Crystal; Case; Method; Remark; Result
Sc-doped wurtzite AlN with Sc on 8.33% of cation sites; σ = 0, monodomain, single SQS configuration, Al₄₄Sc₄N₄₈; PBEsol; -; "piezoelectric constant d33 8.7 pm/V; piezoelectric constant d31 -3.4 pm/V; piezoelectric constant d15 -3.0 pm/V; piezoelectric constant d33,f of a clamped film (along c) 6.02 pm/V"
B-substituted wurtzite AlN (8.33% of all cation sites) with substitution limited to every second c-plane cation layer; no external stress, supercell composition Al₄₄B₄N₄₈, one polar domain; HSE06; the same calculation in r2SCAN+rVV10 missed its lab check; "piezoelectric constant d33 4.9 pm/V; piezoelectric constant d31 -2.0 pm/V; piezoelectric constant d15 -1.8 pm/V; piezoelectric constant d33,f of a clamped film (along c) 3.78 pm/V"
Ti-doped wurtzite ZnO with Ti on 4.17% of cation sites and charge-compensating vacancies on 4.17% of cation sites; σ = 0, monodomain, single SQS configuration, Zn₄₄Ti₂O₄₈; HSE06; the same calculation in r2SCAN+rVV10 missed its lab check; "piezoelectric constant d33 11.6 pm/V; piezoelectric constant d31 -5.5 pm/V; piezoelectric constant d15 -9.6 pm/V; piezoelectric constant d33,f of a clamped film (along c) 6.36 pm/V"
Mg-doped wurtzite BeO with Mg on 16.7% of cation sites; σ = 0, monodomain, single SQS configuration, Be₄₀Mg₈O₄₈; r2SCAN+rVV10; not checked against measurements; "piezoelectric constant d33 3.9 pm/V; piezoelectric constant d31 -1.7 pm/V; piezoelectric constant d15 -1.4 pm/V; piezoelectric constant d33,f of a clamped film (along c) 2.82 pm/V"
Mg-Ta co-doped wurtzite GaN with 25% Mg and 12.5% Ta on the cation sites; σ = 0, monodomain, single SQS configuration, Ga₃₀Mg₁₂Ta₆N₄₈; r2SCAN+rVV10; this method missed its lab check; "piezoelectric constant d33 7.0 pm/V; piezoelectric constant d31 -2.8 pm/V; piezoelectric constant d15 -3.3 pm/V; piezoelectric constant d33,f of a clamped film (along c) 4.80 pm/V"
B-La co-doped wurtzite AlN with 4.17% B and 4.17% La on the cation sites; σ = 0, monodomain, single SQS configuration, Al₄₄B₂La₂N₄₈; LDA; the same calculation in r2SCAN+rVV10 missed its lab check; "piezoelectric constant d33 6.7 pm/V; piezoelectric constant d31 -2.8 pm/V; piezoelectric constant d15 -4.6 pm/V; piezoelectric constant d33,f of a clamped film (along c) 4.84 pm/V"
Sr-Ti co-doped wurtzite AlN with 8.33% Sr and 8.33% Ti on the cation sites; σ = 0, monodomain, single SQS configuration, Al₄₀Sr₄Ti₄N₄₈; r²SCAN; the same calculation in r2SCAN+rVV10 missed its lab check; "piezoelectric constant d33 6.7 pm/V; piezoelectric constant d31 -2.6 pm/V; piezoelectric constant d15 -3.5 pm/V; piezoelectric constant d33,f of a clamped film (along c) 4.76 pm/V"
ZrO₂ (polar orthorhombic, No. 29) doped with Y and Mo on 12.5% and 6.25% of the cation sites respectively; zero external stress, one Zr₂₆Y₄Mo₂O₆₄ SQS supercell, one domain, index 1 for the long axis and 3 for the polar axis, pointing along P relative to fluorite; r²SCAN; "not checked against measurements; uncertain, as one strain is very soft"; "piezoelectric constant d33 -3.1 pm/V; piezoelectric constant d31 -8.3 pm/V; piezoelectric constant d32 -3.0 pm/V; piezoelectric constant d15 -6.2 pm/V; piezoelectric constant d24 8.5 pm/V"
cation–anion codoped Pca2₁ HfO₂ (Gd on 6.25% of cation sites, F on 3.12% of anion sites); zero external stress, one Hf₃₀Gd₂O₆₂F₂ SQS supercell, one domain, index 1 for the long axis and 3 for the polar axis, pointing along P relative to fluorite; LDA; not checked against measurements; "piezoelectric constant d33 -2.5 pm/V; piezoelectric constant d31 -1.5 pm/V; piezoelectric constant d32 -1.7 pm/V; piezoelectric constant d15 -1.5 pm/V; piezoelectric constant d24 8.1 pm/V; piezoelectric constant d33,f of a clamped film (along c) -3.60 pm/V"
Ga₀.₇₅Sc₀.₂₅N (wurtzite, compensated vacancies, cation sites 2.08% vacant, N sites 2.08% vacant); σ = 0, monodomain, single SQS configuration, Ga₃₅Sc₁₂N₄₇; r²SCAN; the same calculation in r2SCAN+rVV10 missed its lab check; "piezoelectric constant d33 7.4 pm/V; piezoelectric constant d31 -2.8 pm/V; piezoelectric constant d15 -3.2 pm/V; piezoelectric constant d33,f of a clamped film (along c) 5.20 pm/V"
Nd-doped wurtzite AlN with Nd on 8.33% of cation sites; σ = 0, monodomain, single SQS configuration, Al₄₄Nd₄N₄₈; r²SCAN; the same calculation in r2SCAN+rVV10 missed its lab check; "piezoelectric constant d33 6.0 pm/V; piezoelectric constant d31 -2.6 pm/V; piezoelectric constant d15 -3.6 pm/V; piezoelectric constant d33,f of a clamped film (along c) 4.34 pm/V"
Ga-doped wurtzite Zn₀.₆₇Mg₀.₃₃O with Ga on 12.5% of cation sites and charge-compensating vacancies on 6.25% of cation sites; σ = 0, monodomain, single SQS configuration, Zn₂₃Mg₁₆Ga₆O₄₈; PBEsol; the same calculation in r2SCAN+rVV10 missed its lab check; "piezoelectric constant d33 26.8 pm/V; piezoelectric constant d31 -11.0 pm/V; piezoelectric constant d15 -10.4 pm/V; piezoelectric constant d33,f of a clamped film (along c) 12.40 pm/V"